First-principles data

Q: What does PBEsol+DMFT give for rhombohedral Co<sub>7</sub>Pt<sub>6</sub> [R-3m]?
A: The computed bandgap is 0.00 eV.

Task: estimate the LDA result for the (110) surface of BaSrPdAg [F-43m] (10.8 Å film).
Answer: computed bandgap 0.00 eV

Q: What does PBEsol give for orthorhombic CaH<sub>2</sub>F<sub>4</sub> [Fddd]?
A: The computed bandgap is 7.69 eV.

Q: What does LDA give for tetragonal Tl<sub>2</sub>SeBr<sub>6</sub> [I4/m]?
A: The computed bandgap is 1.76 eV.

Q: What does HISS give for the (100) tetragonal Ni<sub>7</sub>Ge<sub>2</sub>Si surface [I4/mmm] (thickness t = 3.6 Å)?
A: The computed bandgap is 0.00 eV.

Task: estimate the HSE06 result for the (10-10) hexagonal Sc<sub>6</sub>IrAs<sub>2</sub> surface [P-62m] (thickness t = 19.0 Å).
Answer: computed bandgap 0.00 eV

Task: estimate the HSE06 result for the (100) tetragonal CaPt<sub>2</sub>AlSi surface [P4/nmm] (thickness t = 4.1 Å).
Answer: computed bandgap 0.00 eV

Task: estimate the r2SCAN0 result for monoclinic SnGeZrF<sub>8</sub> [Cm].
Answer: computed bandgap 6.41 eV

Q: What does PBEsol give for the (010) orthorhombic FeCoSi surface [Pnma] (thickness t = 3.7 Å)?
A: The computed bandgap is 0.00 eV.

Task: estimate the HSE06 result for the (010) orthorhombic Mg<sub>4</sub>La<sub>2</sub>PtPd surface [Amm2] (thickness t = 8.5 Å).
Answer: computed bandgap 0.00 eV

Task: estimate the HSEsol result for the (110) orthorhombic Ag<sub>2</sub>Cu<sub>3</sub>Al<sub>8</sub> surface [Cmmm] (thickness t = 6.8 Å).
Answer: computed bandgap 0.00 eV

Q: What does TM give for a 2D sheet of tetragonal V<sub>2</sub>Se [P4/nmm] (1-layer)?
A: The computed bandgap is 0.00 eV.

Q: What does PBEsol give for the (11-20) rhombohedral In<sub>2</sub>Al<sub>3</sub>P<sub>3</sub>Sb<sub>2</sub> surface [R3m] (thickness t = 8.3 Å)?
A: The computed bandgap is 0.84 eV.

Task: estimate the HSE06 result for the (110) cubic TaMo<sub>3</sub> surface [Fm-3m] (thickness t = 6.7 Å).
Answer: computed bandgap 0.00 eV

Q: What does HSE06 give for the (010) monoclinic Sc<sub>3</sub>Co<sub>2</sub>Si<sub>4</sub> surface [C2/m] (thickness t = 7.8 Å)?
A: The computed bandgap is 0.00 eV.

Q: What does HSE06 give for the (110) cubic NbCoNiAl surface [F-43m] (thickness t = 8.3 Å)?
A: The computed bandgap is 0.00 eV.

Q: What does HSEsol give for the (100) tetragonal Mg<sub>2</sub>AgAlSe<sub>4</sub> surface [I-42m] (thickness t = 5.9 Å)?
A: The computed bandgap is 2.17 eV.

Task: estimate the HSE06 result for orthorhombic Y<sub>3</sub>LuS<sub>3</sub>O<sub>4</sub> [Amm2].
Answer: computed bandgap 3.15 eV

Q: What does LDA give for orthorhombic CaMg<sub>5</sub>ZnCu [Imm2]?
A: The computed bandgap is 0.00 eV.

Q: What does r²SCAN give for tetragonal CdSnWO<sub>6</sub> [P4<sub>2</sub>nm]?
A: The computed bandgap is 2.53 eV.

Task: estimate the r2SCAN+rVV10 result for a 2D sheet of orthorhombic TlF [Pbcm] (1-layer).
Answer: computed bandgap 3.98 eV

Task: estimate the HSEsol result for orthorhombic AgHgSI [P2<sub>1</sub>2<sub>1</sub>2<sub>1</sub>].
Answer: computed bandgap 2.46 eV

Q: What does HSE06 give for SrMg6AlIn [P4mm]?
A: The computed bandgap is 0.00 eV.

Q: What does r2SCAN+D3(BJ)-ATM give for the (100) tetragonal KAgSe surface [P4/nmm] (thickness t = 17.8 Å)?
A: The computed bandgap is 0.84 eV.

Task: estimate the N12-SX result for the (11-20) rhombohedral SrCu<sub>3</sub> surface [R-3m] (thickness t = 4.2 Å).
Answer: computed bandgap 0.00 eV

Q: What does HSE06 give for MnCo3 [P-6m2]?
A: The computed bandgap is 0.00 eV.

Task: estimate the PBEsol result for the (111) face-centered cubic Pd surface (thickness t = 13.4 Å).
Answer: computed bandgap 0.00 eV
Experimentally, bulk Pd (Fm-3m) has a band gap of 0 eV (a metal, no gap).

Q: What does r²SCAN give for the (001) orthorhombic VB surface [Pnma] (thickness t = 8.5 Å)?
A: The computed bandgap is 0.00 eV.
Experimentally, bulk VB (Cmcm) has a band gap of 0 eV (metallic, no gap).

Q: What does HISS give for η-Ta<sub>2</sub>N<sub>3</sub>?
A: The computed bandgap is 0.00 eV.

Task: estimate the HSE06 result for the (110) orthorhombic Ca<sub>2</sub>MgWN<sub>4</sub> surface [Pmn2<sub>1</sub>] (thickness t = 9.5 Å).
Answer: computed bandgap 2.87 eV

Task: estimate the HISS result for the (010) monoclinic Ag<sub>2</sub>HgGeS<sub>3</sub>Te surface [Cm] (thickness t = 4.0 Å).
Answer: computed bandgap 2.88 eV

Task: estimate the PBEsol result for the (11-20) trigonal BaV<sub>2</sub>CoO<sub>8</sub> surface [P-3] (thickness t = 7.7 Å).
Answer: computed bandgap 0.00 eV